compound & case & theory & remark & Zn 2p3/2 XPS shift due to final-state effects, measured from the substrate's own peak [eV] \\
\hline
ZnO(0001) (wurtzite, hydroxylated, 5.6 bridging OH/nm²) & Zn atom (in C2H5O3Zn; bonded to O, and to 2 O of the surface) of the adsorbed product of the step O-ZnEt* + O3 → O-Zn(OOOEt)* (earlier: ZnEt2 binds at O-H and loses Et as C2H6), adsorbate coverage of 0.92 per nm² & r2SCAN ΔSCF on r2SCAN+rVV10 geometries & its lab check passed, but had no case like this; the slab has an unscreened polarization field; the product may have lower forms & 0.13 \\